First-principles data

[r²SCAN] a-Ga-Zn-O (cation ratio Ga:Zn = 5:1), O atom (neighbours Ga at 1.84 Å (which has 4 O), Zn at 2.04 Å (3 O), Zn at 2.06 Å (4 O), Zn at 2.10 Å (5 O); 2.65 Å from the defect) at an O vacancy (charge 0; the missing O was bonded to 1 Ga and 2 Zn; nearest metals Ga at 1.5 Å, Zn at 1.6 Å, Zn at 2.5 Å, Ga at 3.2 Å and Ga at 3.5 Å) (remark: such values missed their lab check; a learned potential made the glass): oxygen-17 quadrupolar coupling C_Q = -4.40 MHz, η_Q = 0.11
[DD-PBE0 on HSE06 geometries] alpha-aluminum(III) oxide, La–Y defect pair (La_Al–Y_Al), charge +2, spin 1, about C1 symmetry, nucleus: La with 10 O at 2.14 to 2.97 Å, part of the defect, 4.21 Å from the atom with the most spin (remark: the isotropic part lacks core polarization): isotropic hyperfine constant a_iso of ¹³⁹La = 84.4 MHz, ¹³⁹La dipolar hyperfine term A_dip (A∥ = A_iso + 2A_dip) = 22.4 MHz
[r2SCAN+rVV10] wurtzite GaN with Li on 16.7% of the cation sites and Ta on 16.7% of the cation sites, stress-free, one quasi-random Ga32Li8Ta8N48 cell, single domain (remark: this method missed its lab check): piezoelectric strain constant d31 = -3.2 pm/V, piezoelectric strain constant d15 = -3.2 pm/V
[DD-r2SCAN] cubic gallium monoarsenide, Be–O defect pair (Be_Ga–O_As), lowest-energy configuration for each charge state: relaxation volume of the defect with charge 0 = -24.8 Å3, strain derivative of the formation energy in charge state 0 under tensile biaxial strain in the (001) plane = 133 meV/%, minimum ∂E_form/∂ε over orientations, uniaxial tension along [110] with lateral relaxation, charge state 0 = 21 meV/%, dE_f/dε for uniaxial stress ∥ [110] (ε > 0 in tension, q = 0, max. over orientations) = 110 meV/%
[r2SCAN+rVV10//rev-vdW-DF2] the reaction H2* → 2 H* on Ir(111) precovered with 5.8 N per nm², 1.03 nm² cell (remark: the same calculation in rev-vdW-DF2 missed its lab check on clean surfaces' barriers; a stray imaginary mode, so a lower structure may lie near; the saddle is mainly another motion than the bond's breaking; the top lies below the separated reactants or products): activation energy (E_a) relative to the adsorbed reactant state = -0.02 eV
[LC-ωPBE-D3(BJ)/SMD//B3LYP-D4] H2O attack on the Si–Si bond of the silicon model cluster SiH3–SiH3 in aqueous solution, direct mechanism in pure water, no adduct, 2 extra explicit H2O (remark: this method missed its lab check): Gibbs free energy barrier at 25 °C (largest rise from the reactants or any preceding minimum) = 160.6 kJ/mol, common logarithm of the transition-state theory (TST) rate per bond per second in pure water at 25 °C = -15.3
[RPBE//rev-vdW-DF2] the reaction Rh(acac)3* → Rh(CH3C(O)CHC(CH2)O)(acac)2* + H* on Rh(211) precovered with 1.1 acac per nm², 1.78 nm² cell, acac: acetylacetonate (remark: the barrier may be too high, as the path starts above the reactants' lowest state): transition-state destabilization relative to the clean surface, both energies referenced to the gas (positive = less stable) = 1.44 eV
[ωB97M-V/SMD//B3LYP-D4] H3PO4-promoted aqueous Ge-Ge hydrolysis in germanium modeled as the Ge(GeH3)2(OH)-GeH3 cluster, 1 M etchant, +3 explicit H2O, direct reaction, no adduct formed (remark: this method missed its lab check; ωB97M-V's barriers for Ge and SiGe are far above those from measured etch rates): gas-phase electronic energy term in the Gibbs free energy barrier ΔG‡ at 25 °C = 102.3 kJ/mol, implicit-solvent correction to the activation free energy at 25 °C = -10.5 kJ/mol, zero-point vibrational energy (ZPVE) contribution to the Gibbs energy of activation at 25 °C = -3.2 kJ/mol, thermal enthalpy correction to ΔG‡ (excluding ZPE) at 25 °C = 0.6 kJ/mol, contribution of the entropy of activation to ΔG‡ at 25 °C (−TΔS‡) = 55.1 kJ/mol
[r²SCAN] InAl3P4 (P-43m), Be on In's site, an ordered alloy: net atomic charge of Be from Bader analysis, defect charge state -1 = 1.61 e
[PBE0-D3(BJ) on r2SCAN+rVV10 geometries] MgAl2O4 (amorphous), one Ar atom, lowest-energy site in one cell, centered 2.42 Å from the nearest atom of the pristine glass, shortest contact Ar–O 2.67 Å (remark: not checked against measurements; a learned potential made the glass; bonds of the glass change): solution energy (relative to the free gas, negative if bound) = 1.39 eV
[ωB97M-V/SMD//B3LYP-D4] wet-etch step in which HF in water breaks the Ge-Si bond of the SiGe cluster model GeH2F-SiH3, 1 M etchant, +3 explicit H2O, direct reaction, no adduct formed (remark: this method missed its lab check): ΔG_RC relative to isolated reactants (T = 25 °C) = 20.5 kJ/mol, relative Gibbs energy of the TS at 25 °C (Ge-F formation, Ge-Si cleavage and 3 H transfers, separated reactants = 0) = 159.3 kJ/mol, G_rel of the product complex (25 °C, reference: infinitely separated reactants) = -8.0 kJ/mol
[r2SCAN+rVV10] α-cristobalite SiO2(101) with 4.9 single silanols per nm², band of the Si-O stretch of OH bonded to Si (the lower in wavenumber of 2 such; one mode per cell) at the reacting site after the step O-H* + Hf(MeCp)2Me(OMe) → O-Hf(MeCp)2(OMe)* + CH4, 1.6 nm² cell (remark: not checked against measurements; the product may have lower forms): I_IR per cell (E ⊥ surface) = 72 km/mol
[PBEsol on r2SCAN+rVV10 geometries] Ir(111)/Pca2_1-Hf0.5Zr0.5O2(111)/Ir(111) junction in short circuit, 6 cation planes thick, ordered alloy, fcc Ir strained to fit the film, abrupt single-domain model, polarization counted from cubic fluorite, polarized from bottom to top, with one O vacancy just under cation plane 3 from the bottom (by its place in the cubic fluorite), on a site that is fourfold in the bulk, one per 45 Å², neutral cell (remark: not checked against measurements; includes a local reversal of the film's polarization; includes a change in the film far from the defect): vacancy creation energy referred to O2 at 0 K, with no correction = 5.55 eV
[PBEsol on rescaled r2SCAN geometries] an extra N atom in amorphous Ta50C25N25, in one cell, at the highest saddle of the easiest endless path, with nearby atoms Ta 2.01, C 2.06, Ta 2.09, Ta 2.13 Å away, without zero-point energy (remark: not checked against measurements; a most stable site has a host atom moved to another place, and a lower one may have been missed; exchange with the host's own atoms wasn't searched, and may be easier; for H in metallic glasses such barriers are mostly above the measured ones; a learned potential made the glass): activation energy of the diffusion coefficient = 3.00 eV
[DD-r2SCAN + one-dimensional multiphonon theory with HSE06 coupling] baddeleyite-type hafnium(IV) oxide, Sr–vacancy defect pair (Sr_Hf–Vac_O), O site type: 3 × Hf at mean 2.08 Å, spin polarization 1 μB at q = -1 and 0 μB at q = -2 (remark: other routes probably dominate; such values missed their lab check badly, and real capture can be far faster): direct multiphonon electron capture cross-section at 300 K, charge state -1 = 7.1e-19 cm²
[detailed balance with unit sticking on r2SCAN+rVV10//rev-vdW-DF2] Cu(iPr-amd) adsorbed on Al/Cu-terminated η2-CuAl(001) (axes b < c < a), iPr-amd: N,N'-diisopropylacetamidinate (remark: the same calculation in rev-vdW-DF2 missed its lab check on binding energies): log10 of the desorption rate constant in s⁻¹ at 200 °C = -29.7, log10 of the desorption rate constant in s⁻¹ at 300 °C = -21.1, log10 of the desorption rate constant in s⁻¹ at 400 °C = -15.1
[r²SCAN] amorphous In-Zn oxide (In:Zn = 1:1), O atom (bonded to 1 In and 3 Zn; 2.90 Å from the defect) at an O vacancy (charge +2; the missing O was bonded to 1 In and 2 Zn; nearest metals Zn at 2.0 Å, In at 2.1 Å, Zn at 2.4 Å, Zn at 3.4 Å and Zn at 3.4 Å) (remark: not checked against measurements; a learned potential made the glass; includes a lasting rearrangement of the glass; without the cell's charged background, about 0.2 eV higher per unit of positive charge; with the core hole its sign may differ): initial-state ΔBE(O 1s) vs. the O mean in the defect-free film = 0.25 eV, O 1s BE shift (initial state only, same atom, defective minus pristine) = 0.34 eV
[r2SCAN-D4//ωB97X-D3(BJ)] the gas-phase protolysis Nb(CH3O)5 + N2H4 → Nb(NH2NH)(CH3O)4 + CH3OH (remark: the same calculation in ωB97M-V missed its lab check on transition metals' reaction enthalpies): H(products) − H(reactants) at 298 K = 27.4 kJ/mol
[r2SCAN molecular dynamics] Mo(110) + 0.5 ML O (3-fold hollow, 2×1), one impact of a neutral 50 eV Ar atom, incident at 55° from the normal, on a line that passes 1.28 Å from O 1.1 Å above the top and 1.56 Å from Mo at the top, slab at 0 K, depths below the host's highest atom, negative above it (remark: one trajectory, not a mean): E_k(slab) after 26.8 fs = 4.66 eV, E_k(slab) after 31.5 fs = 3.48 eV, E_k(slab) after 50.7 fs = 7.63 eV, E_k(slab) after 61.7 fs = 11.43 eV, E_k(slab) after 80.2 fs = 12.20 eV, E_k(slab) after 104 fs = 9.52 eV
[HSE06] rhombohedral YOF (R-3m), interstitial Ag (remark: this charge state isn't settled): nearest-neighbor Ag-O distance (charge state +4) = 2.05 Å, nearest-neighbor Ag-O distance (charge state +1) = 2.22 Å, nearest-neighbor Ag-O distance (charge state -1) = 2.46 Å
[HSE06 (partly with r2SCAN force constants) + T-matrix and Boltzmann transport] IGZO (ZnInGaO4) (R3m), Pt replacing In, ordered host, 1×10²⁰ defects per cm³ in charge state +1, at 300 K, within the RTA, excluding free-carrier scattering (remark: the same calculation in r2SCAN missed its lab check on dopants that give free carriers; the defect's scattering is probably a little low; the real, disordered material conducts heat much less well): MFP at the 50% point of the phonon thermal conductivity accumulation function = 170 nm
[DD-PBE0 on HSE06 geometries] hafnium zirconate (HfZrO4) (Pc), Ag replacing Hf, polar orthorhombic polymorph, (001) planes occupied alternately by hafnium and zirconium, defect with net charge -2, electron spin 1/2 and symmetry close to C1: N↑ − N↓ summed over all Ag atoms = 0.52 electrons, N↑ − N↓ summed over all Hf atoms = 0.01 electrons, N↑ − N↓ summed over all O atoms = 0.47 electrons, N↑ − N↓ summed over all Zr atoms = 0.00 electrons
[r2SCAN on HSE06 geometries] anatase (titanium(IV) oxide), Y–Y defect pair (Y_Ti–Y_Ti), charge -1, spin 1/2, about C1 symmetry, nucleus: O with 3 Ti at 1.91 to 2.01 Å, 2.59 Å from the atom with the most spin: electric quadrupole interaction constant eQV_zz/h of O-17 = 1.17 MHz, atomic spin population (Voronoi partitioning) = 0.061 electrons
[LAK on r2SCAN geometries] a-Ga-Zn-O (cation ratio Ga:Zn = 1:2), Ga atom (bonded to 4 O; 2.97 Å from the defect) at an O vacancy holding one H (charge +1; as H on metal; the missing O was bonded to 2 Ga and 1 Zn; nearest metals Ga at 2.1 Å, Zn at 2.3 Å, Ga at 2.4 Å, Ga at 3.0 Å and Zn at 3.2 Å) (remark: such values missed their lab check; a learned potential made the glass; includes a lasting rearrangement of the glass): ⁷¹Ga quadrupolar coupling constant C_Q = 7.3 MHz